Calculated properties

Formula, Space group, Theory, Volume [Å3/atom]
Pd2Ni2GeTa, "P4mm, #99", PBEsol, 14.1